Calculated properties

Calculations on the neutral point defect S_Se in ordered ZnS0.5Se0.5 (P-4m2) (32-atom simulation cell) with GGA-PBEsol yield an average outward relaxation of the first-neighbor shell around the defect of -0.089 Å and a largest atomic shift in the host crystal of 0.089 Å. Calculations on a neutral Al-on-As antisite (next to 4 Al) in GaAl3As4 (Amm2) (32-atom cell) with GGA-PBEsol yield an average outward relaxation of the first-neighbor shell around the defect of 0.095 Å and a largest atomic shift in the host crystal of 0.114 Å. With PBE+D3(BJ), we obtain for the neutral point defect V_Sb (site 1 of 3) in Bi3Sb3Te4Se2 (P3m1) (36-atom simulation cell) an average outward relaxation of the first-neighbor shell around the defect of 0.082 Å and a largest atomic shift in the host crystal of 0.220 Å. With GGA-PBE, we obtain for the neutral point defect V_Ru in KBa3Ru2O9 (P6_3/mmc) (30-atom simulation cell) an average outward relaxation of the first-neighbor shell around the defect of 0.337 Å and a largest atomic shift in the host crystal of 0.516 Å.